{"compound": "TiTaSi2", "space_group": "P-6m2", "system": "(11-20) surface, 8.7 Å film", "method": "DFT-PBEsol", "calculated band gap [eV]": 0.00}
{"compound": "rhombohedral Al₄As₂Ga₃P₅", "space_group": "R3m, #160", "system": "Pb dopant on an Al site (site 4 of 4), 25% Pb", "method": "DFT-PBEsol", "remark": "doubtful", "net spin moment of the cell [μB]": 0.498, "largest spin moment on one atom [μB]": 0.086}
{"compound": "orthorhombic ordered Ta₀.₅Nb₀.₅B₂", "space_group": "Immm, #71", "method": "SevenNet-l3i5 (machine-learned potential)", "transverse speed of sound in a polycrystal [km/s]": 3.997, "elastic Debye temperature [K]": 630.3}
{"compound": "cubic Mg₄O₈SiSn", "space_group": "F4̄3m, #216", "method": "DFT-PBEsol", "volume [Å³ per atom]": 10.4}
{"compound": "monoclinic TiW₇", "space_group": "P2/m, #10", "system": "Zr dopant on a Ti site, 1 in 4", "method": "DFT-PBE", "density of states within about 0.4 eV of the Fermi level [states/eV per atom]": 0.503}
{"compound": "trigonal molybdenum sulfoselenide (MoSeS)", "space_group": "P3̄m1, #164", "system": "Bi dopant on a Mo site (next to 6 S), 25% Bi", "method": "PBE+D3(BJ)", "lattice constant a [Å]": 3.327, "lattice constant c [Å]": 25.11, "mean distance from the doped site to its 6 nearest neighbours [Å]": 2.693, "change in volume per atom [%]": 8.689}
{"compound": "triclinic Ga₂In₂Se₃Te", "space_group": "P1, #1", "system": "Br dopant on a Se site (site 1 of 3), under +1% of biaxial strain in the (100) plane (on the ordered crystal's own axes), 1 in 12", "method": "r2SCAN+rVV10", "substitution energy [eV]": 0.80}
{"compound": "zircon-type YAsO4", "space_group": "I41/amd", "system": "(110) surface, 10.0 Å film", "method": "SevenNet-l3i5 (machine-learned potential)", "surface energy [J/m²]": 0.78}
{"compound": "Sn4Ge2HfSiO16", "space_group": "Fmmm", "method": "MACE-MPA-0 (machine-learned potential)", "bulk modulus [GPa]": 189}
{"compound": "Janus SnSSe", "space_group": "P3m1", "system": "sheet, 1 layer", "method": "r2SCAN+rVV10", "remark": "doubtful: it includes the strain energy of another functional's geometry", "formation energy [eV per atom]": -0.45}
{"compound": "rhombohedral CdO₆Sn₂Zn", "space_group": "R3, #146", "system": "Ge dopant on a Sn site (site 1 of 2), 1 in 8", "method": "DFT-PBEsol", "calculated widest gap near the Fermi level [eV]": 1.299, "calculated gap between filled and empty levels [eV]": 1.299}
{"compound": "rhombohedral tungsten(IV) sulfide", "method": "DFT (LDA)", "calculated band gap [eV]": 0.82, "expt.": "optical gap = 2.07 eV (3R)"}
{"compound": "trigonal ordered Sc₀.₅Al₀.₅N", "space_group": "P3m1, #156", "system": "neutral interstitial Cu atom, 36-atom cell", "method": "DFT-r2SCAN", "largest spin moment on one atom [μB]": 0.056}
{"compound": "Y2ScGaN4", "space_group": "R3m", "system": "Cd substituting for Ga, 1 in 4", "method": "PET-OMat-S (machine-learned potential)", "substitution energy [eV]": 1.80}
{"compound": "SnPbSi10Ge12", "space_group": "P1", "system": "neutral Ge vacancy (site 6 of 12), 24-atom cell, from the pure elements", "method": "DFT-PBE", "formation energy [eV]": 2.27}
{"compound": "rhombohedral ordered Cd₀.₅Zn₀.₅Te", "space_group": "R3m, #160", "system": "(112̄0) facet, 6.8 Å film", "method": "PBE+D3(BJ)", "surface energy [J/m²]": 0.46}